First-principles data

formula  symmetry  case  theory  remark  result  lab value
Ge(111) with coverages θ_P = 2/3 and θ_Cl = 1/3 at strain ε = +1.2%  -  -  GGA-PBEsol  counted from the hydrogen-terminated face  Δ(surface stress) 2.52 N/m  -
CuAlO₂ doped with magnesium (10^20.7 atoms/cm³) and silver (10^17.4 atoms/cm³) and grown in 10^−0.5 bar of hydrogen at 700 °C, copper share 1 and anion share 0.6  -  -  VASP (PBEsol)  hydrogen from H2 or its compound with the anion, whichever gives it the lower chemical potential  log10 of the free hole concentration p in cm⁻³ 18.90; thermal ionisation energy of the acceptor 0.541 eV; log10 of the compensating charge density in cm⁻³ 12.35; chemical-potential supersaturation -0.494 eV  -
2H-WS2  P63/mmc  -  DD-r2SCANH with spin-orbit coupling  -  calculated bandgap 1.94 eV  band gap 1.3 eV (single crystal, p-type)
rhombohedral BaPt₃  R-3m  -  r²SCAN  -  atomic volume 20.3 Å^3/atom  -
ZrP  Fm-3m  (100) surface  GGA-PBE  -  surface energy σ 0.70 J/m^2  -
tetragonal Be₂SiS₄  I-4  -  HSE  -  calculated minimum direct energy gap 3.54 eV  -
K2ZnF4  I4/mmm  -  r²SCAN  -  mass per unit volume 3.41 g/cm³; formation energy with respect to competing phases -5 meV per atom; cohesive energy E_c 3.83 eV atom⁻¹  -
orthorhombic LiPd₂CuH₂  Cmmm  -  r2SCAN+rVV10  -  mass per unit volume 8.10 g/cm³; formation energy with respect to competing phases 64 meV per atom; cohesive energy E_c 3.46 eV atom⁻¹; DOS at the Fermi level 0.14 per eV per atom  -
tetragonal TlAlTe₂  I4/mcm  (110) surface  HSE06, with the vacuum from r2SCAN+rVV10  -  ionisation energy calculated with HSE06 4.62 eV; E_vac − E_C (HSE06) 3.61 eV  -
Ga PKA in GaAs (ε = +1%)  -  -  VASP (LDA)  -  threshold energy for atomic displacement 7.57 eV; activation energy E_a for return to the lattice site 0.318 eV; volume change due to lattice relaxation around the pair -1.10 Å³  -
orthorhombic Mn₄CuSn₂Sb₂  Pmm2  -  r²SCAN  -  magnetization M 1.60 μB per atom  -
cubic ScPb  Fm-3m  -  r2SCAN+rVV10  -  atomic volume 26.3 Å^3/atom  -
BiInF8  P6222  (10-10) surface  r2SCAN+rVV10  -  semilocal IP 8.43 eV; semi-local DFT electron affinity (EA) 5.97 eV  -
hexagonal Sc₂O₂S  P6₃/mmc  (0001) surface  band alignment in G0W0 (on r2SCAN's bands)  -  quasiparticle ionisation energy (IE) from G_0W_0 6.43 eV; electron affinity χ of the lowest-energy surface from G_0W_0 2.55 eV  -
trigonal Na₂BaZnV₂O₈  P-3m1  -  r²SCAN  -  electronic dielectric permittivity ε_el (r2SCAN meta-GGA) 3.52  -
rhombohedral Rb₃SbTe₄  R3c  -  r2SCAN+rVV10  -  magnetization M 0.00 μB per atom  -
trigonal Na₂ScO₂F  P-3m1  -  r²SCAN  -  E_ST (hole) 0.48 eV; self-trapped hole level depth 1.51 eV  -
monoclinic NaScB₂O₅  P2₁/c  -  evGW0  -  calculated bandgap 9.17 eV  -
trigonal Nb₂CH₂  P-3m1  -  r²SCAN  -  magnetization M 0.00 μB per atom  -
Ca3Au4  Immm  (010) surface  GGA-PBE  -  work function φ 2.68 eV  -
orthorhombic Nb₂Sn₅  F222  (001) surface  r2SCAN+rVV10  -  surface energy σ 0.41 J/m^2  -
CaRh2P2  I4/mmm  (102) surface  r²SCAN  -  work function φ 4.06 eV  -
tetragonal SmNi₂Sn₂  P4/nmm  -  r²SCAN  -  mass per unit volume 8.62 g/cm³; formation energy with respect to competing phases -29 meV per atom; DOS at the Fermi level 0.57 per eV per atom  -
SiC: 4H-SiC with 3 C removed, structure d814e1  -  -  Ours   (PBEsol)  -  E − E_initial -0.48 eV  -